Computed values

Ba2CeTiO6 (space group C2/m); r2SCAN; V/N: 14.9 Å^3/atom